cubic Y2O3 in Ia-3, F on O's site next to Hf on Y's site, charge -2, spin 1, on the Y site with 6 O at a mean 2.28 Å, about C1 symmetry / hybrid DFT (HSE06) / sum of F atomic spin populations 0.02 electrons / sum of Hf atomic spin populations 0.14 electrons / sum of O atomic spin populations 0.72 electrons / sum of Y atomic spin populations 1.12 electrons
amorphous 1:1:4 indium-gallium-zinc oxide, O atom (bonded to 1 In and 3 Zn; 2.92 Å from the defect) at an O vacancy holding two H (charge 0; as two H on metals; the missing O was bonded to 2 In and 2 Zn; nearest metals In at 2.0 Å, Zn at 2.1 Å, Zn at 2.2 Å, In at 2.9 Å and Ga at 3.1 Å) / LAK on r²SCAN geometries (remark: such values missed their lab check; a learned potential made the glass) / NQCC C_Q for ¹⁷O 2.25 MHz
hydroxylated α-cristobalite SiO2(101) with 4.9 single silanols per nm², reaction O-BH2* + O3 → O-BH(OOOH)* (oxidant's insertion; following O-H* + BH3 → O-BH2* + H2; the grafted B is bonded to one O of the surface), 1.63 nm² surface cell / r²SCAN+rVV10 / interatomic distance of the newly created B-O bond in the reaction product 1.38 angstrom / interatomic distance of the newly created H-O bond in the reaction product 0.98 angstrom
interstitial H in a-InGaZnO4 at a reduced density of 4.75 g/cm³, 168-atom cell, configuration 6 / HISS + transition-state theory with r²SCAN prefactors (remark: a learned potential made the glass; the activation energy is too high, to judge by measurements) / common logarithm of the defect's effective diffusion coefficient in cm² s⁻¹, 100 °C, EF = EC, trapping at charge -1 included -22.9
3C-SiC in F-43m, point defect Ga_Si, total magnetic moment 1 μB for q = 0 and 0 μB for q = -1 / HISS (remark: from an extrapolated curve; such barriers missed their lab check, and real ones can be far lower) / Marcus barrier for electron capture in charge state 0 1.72 eV / classical hole trapping barrier from configuration-coordinate potential energy curves, defect charge -1 before capture 0.01 eV / hole capture barrier from Marcus theory (initial charge state -1) 0.00 eV
a-In-Zn-O (cation ratio In:Zn = 1:2), Zn atom (bonded to 4 O and 1 H; to 5 O without the defect; 1.93 Å from the defect) at an O vacancy holding two H (charge 0; as two H on metals; the missing O was bonded to 2 In and 2 Zn; nearest metals In at 2.1 Å, Zn at 2.2 Å, Zn at 2.4 Å, In at 2.8 Å and Zn at 3.0 Å) / HSE06 on r²SCAN geometries (remark: such values missed their lab check; a learned potential made the glass; includes a lasting rearrangement of the glass) / electric quadrupole interaction constant C_Q(⁶⁷Zn) 10.0 MHz
reaction Ru(CH2CHCHCH2)(PhEt)* → Ru(CH2CHCHCH2)* + PhEt* on Ru(0001) precovered with 3.8 NH per nm², 1.59 nm² cell, PhEt: ethylbenzene / rev-vdW-DF2 / ZPE correction to the forward barrier -0.03 eV
amorphous In-Ga-Zn oxide (In:Ga:Zn = 1:4:1), Ga atom (bonded to 4 O at 1.81 to 1.94 Å), defect-free, quenched sample 4 / DFT (r2SCAN) (remark: such values missed their lab check; a learned potential made the glass) / C_Q (e²qQ/h) of ⁷¹Ga 19.5 MHz / EFG asymmetry parameter η 0.83
Si40O70 model of amorphous SiOₓ with x = 1.75, reaction Si-Si + NH3 → Si-NH2 + H-Si of one molecule with one Si-Si bond, at one 2.37 Å bond picked for a low transition state, with the attacked Si bonded to 3 O and 1 Si, and the leaving Si to 3 O and 1 Si at angles of 107°, 110° and 112° to the bond, with the molecule beside it, before it reacts / r²SCAN+rVV10 (remark: the glass is a bond-switching model) / Bader charge on Si at the site of attack 2.50 e / QTAIM charge of the leaving Si atom 2.38 e / atoms-in-molecules (AIM) net charge of the molecule's nitrogen -1.25 e / AIM charge on the hydrogen atom being transferred 0.43 e
(0001) surface of α-Al2O3, hydroxylated with 15.3 bridging OH per nm², reaction O-H* + (O)2GaEt* → (O)3Ga* + C2H6 (later ligand exchange; following O-H* + GaEt3 → O-GaEt2* + C2H6 and then O-H* + O-GaEt2* → (O)2GaEt* + C2H6; the grafted Ga is bonded to two O and one OH of the surface), 1.37 nm² supercell / HSE06-D3(BJ)//r²SCAN+rVV10 (remark: not checked against measurements) / ΔE_rxn (to separated products) 0.52 eV / energy of reaction to the adsorbed products, without desorption 0.32 eV / volatile by-product desorption energy 0.21 eV
homogeneous gas-phase protolytic reaction between WOCl4 and CH3CH2OH producing WO(CH3CH2O)Cl3 and HCl / PBE0-D3(BJ)//ωB97X-D3(BJ) (remark: the same calculation in ωB97M-V missed its lab check on activation energies) / enthalpy of activation at 298 K (singlet pathway, from separated reactants) -12.4 kJ mol⁻¹
5-atom Mg cluster on bare β-Si3N4(0001), unreacted adsorbed state / r²SCAN+rVV10 (remark: this method missed its lab check; an atom lies within the surface; the surface is metastable, as it has a lower form; the flat form isn't level) / energy change on going from the flat-lying to the heaped or upright form 1.27 eV
bixbyite In2O3, (Mo_In + V_In) complex, In sites with 6 O ligands, mean bond length 2.18 Å, and 6 O ligands, mean bond length 2.19 Å, net spin moment 1 μB when the charge is +1 and 0 μB when it is 0 / DD-r²SCAN (remark: one charge is never the lowest (negative U); the host also self-traps holes; such values missed their lab check) / Eem for hole capture at q = 0 (vertical, if radiative) 0.49 eV / vertical hole photoionization energy of the defect in charge state +1 2.84 eV
diamond cubic Si in Fd-3m, point defect Ag_Si / r²SCAN with HSE06 band edges (remark: unreliable, as a larger cell changes the relaxation energy greatly) / dFC (electron capture, initial charge state +1) 0.12 eV
hydroxyl-terminated monoclinic HfO2(-111) with 2.3 terminal and 2.3 bridged OH per nm², band of the bend of OH bonded to two Hf (the higher in wavenumber of 2 such; 3 modes per cell) at the reacting site before the step O-H* + TiCl4 → O-TiCl3* + HCl, cell area 1.3 nm² / rev-vdW-DF2 (remark: not checked against measurements) / out-of-plane IR intensity per cell 2.8 km/mol
NbC (niobium carbide) in Fm-3m, interstitial Li (Li_i) diffusion / DFT (r2SCAN) (remark: not checked against measurements) / barrier to long-range 3D migration 1.65 eV / solution energy at the highest saddle point, relative to bulk Li 5.44 eV